First-principles data

crystal; method; result
cyclo-C(CH2CH3)CH2CH2CH2CH_ads at the Ir(111) surface; rev-vdW-DF2; "ΔE_ZPE,ads -0.06 eV; total net Bader charge summed over the adsorbate atoms -0.06 e; adsorption-induced work function shift Δφ for a surface area of 1.03 nm² per adsorbate -1.05 eV; top harmonic vibrational frequency of the adsorbed species 3012 cm^-1"
AlH3 adsorbate on Ru(0001); rev-vdW-DF2; "ΔE_ZPE,ads 0.07 eV; total net Bader charge summed over the adsorbate atoms 0.53 e; adsorption-induced work function shift Δφ for a surface area of 1.02 nm² per adsorbate 0.01 eV; top harmonic vibrational frequency of the adsorbed species 1895 cm^-1"